Calculated properties

Formula  Space group  System  Theory  Remark  Highest phonon wavenumber at q = 0 (without LO–TO splitting) [1/cm]
CsNbO3  R3m  -  DFT (PBEsol)  without LO-TO splitting  637
NbAu4  I4/m  -2.4% uniaxial strain along [001], other dimensions held  DFT (PBEsol)  without LO-TO splitting  178